Computed values

crystal, case, functional, mean atomic charge of Fe from Bader analysis [e], mean atomic charge of Zr from Bader analysis [e], mean atomic charge of O from Bader analysis [e]
tetragonal (P42/nmc) ZrO₂:Fe with Fe at a cation-site fraction of 6.25% and compensating V_O at an O-site fraction of 1.56%, "stress-free, one quasi-random Zr30Fe2O63 cell", r²SCAN+rVV10, 1.85, 2.69, -1.34